Simulation summary

formula; system; theory; remark; equilibrium defect charge state across the full band gap of Si0.75Ge0.25 [e]
Ge on Si's site near the interface of SiO2 on Si0.75Ge0.25(001) strained to Si; z = 5.8 Å into a-SiO2 (z = 0 at interface 1), bonding neighbors: 4 O; HISS; "one site in one model; shallow levels aren't counted"; 0.00